r2SCAN with HSE06 band edges gives a Ca(Sn) center in tetragonal rutile tin dioxide (in the growth that favours it most) a defect formation energy of the +1 charge state for EF at the valence band edge of 5.63 eV, a defect formation energy of the 0 charge state for EF at the valence band edge of 5.57 eV, a defect formation energy of the -1 charge state for EF at the valence band edge of 5.72 eV and a defect formation energy of the -2 charge state for EF at the valence band edge of 7.23 eV.
r2SCAN with HSE06 band edges predicts that an As(S) center in marcasite iron disulfide (Pnnm) (in the growth that favours it most) (remark: further charges may be stable) has a defect formation energy of the 0 charge state for EF at the valence band edge of 1.58 eV and a defect formation energy of the -1 charge state for EF at the valence band edge of 1.61 eV.